Task: estimate the DFT-PBEsol result for Y3FeGa5 (P-62m).
Answer: density 6.617 g/cc, ⟨dNN⟩ 2.687 Å, lattice constant a 6.831 Å, cell length c 4.168 Å and mean radius of the first coordination shell around the gallium site 2.915 Å

Task: estimate the DFT (LDA) result for Ti2MnFePt2Al2 (P-4m2).
Answer: atomic volume 13.1 Å³/atom

Task: estimate the DFT-PBEsol result for TiNbO4 (I-4m2).
Answer: net spin moment 0.09 Bohr magnetons per atom

Task: estimate the HISS+SOC result for ZrNiSi2 (Pmn21).
Answer: computed band-gap energy 0.00 eV

Q: What does r2SCAN+D3(BJ) give for SnPtSSe3 (Cm)?
A: The hole effective mass mh* harmonically averaged over directions is 0.395 m0 and the median photon energy of the optical transitions is 3.364 eV.

Task: estimate the Stillinger-Weber (force field) result for CdHgZnS3 (P3m1).
Answer: lowest optical phonon frequency at Γ (imaginary shown as negative) 62.80 cm-1

Q: What does r2SCAN+D3(BJ) give for 1T-HfTe2 (P-3m1)?
A: The atomic volume is 30.7 Å³/atom.

Task: estimate the LAK result for In2AlN3 (P3m1) (+1.5% axial strain along [0001] at fixed cross-section).
Answer: me* 0.13 m0